Computed values

| compound | system | functional | remark | ⁷¹Ga NMR quadrupolar coupling parameter C_Q [MHz] |
|---|---|---|---|---|
| amorphous InGaZnO4 of low density (5.24 g/cm³) | Ga atom (bonded to 4 O; 2.91 Å from the defect) at an O vacancy holding one H (charge -1; as H on metal; the missing O was bonded to 2 Ga and 1 Zn; nearest metals Zn at 1.5 Å, Ga at 1.7 Å, Ga at 2.1 Å, In at 3.3 Å and In at 3.8 Å) | LAK on r²SCAN geometries | such values missed their lab check; a learned potential made the glass; metals trap two of the electrons, and in HSE06 such forms are almost never as stable as charge +1 | -17.3 |
| Ga₂O₃ in the amorphous phase | Ga atom (bonded to 4 O at 1.84 to 1.90 Å) (the higher in coupling of 2 such), pristine structure from quench run 4 | LAK on r²SCAN geometries | such values missed their lab check; a learned potential made the glass; the sign means little, as η is near 1 | 15.2 |